Task: estimate the optB86b-vdW result for monoclinic GeSH2 (space group Cm).
Answer: atomic volume 19.3 Å³ per atom

Q: What does LDA+SOC give for hexagonal CsAgTe (space group P6_3/mmc) (remark: doubtful: the gap is so narrow that the bands may be inverted)?
A: The direction-averaged hole mass mh (harmonic mean) is 0.064 m0.

Task: estimate the PET-OMat-S (machine-learned potential) result for monoclinic BaSrLa2I10 (space group C2) (remark: doubtful: the cell and its end members may not have kept one structure).
Answer: E_mix (ref. BaLaI5 and SrLaI5, both C2/c) 1.058 meV per atom

Task: estimate the r2SCAN result for tetragonal Al2BP2As (space group I-4m2) (+2% uniaxial strain along [100], other dimensions held).
Answer: elastic strain energy 4.012 meV per atom and uniaxial stress (tension positive) 3.522 GPa

Q: What does LAK give for tetragonal Mg3Sc2Os (space group P4/mmm)?
A: The density of states N(E) averaged over approximately EF ± 0.2 eV is 0.355 states/eV per atom.

Q: What does HISS give for trigonal Hf2Sn2O (space group P-3m1)?
A: The calculated energy gap is 0.00 eV.

Task: estimate the PBEsol result for rhombohedral Li2CuRh3S6 (space group R-3).
Answer: electron band mass 0.32 m0

Q: What does r2SCAN give for tetragonal CaCdZn2Te4 (space group P-4m2)?
A: The atomic volume is 33.7 Å³ per atom.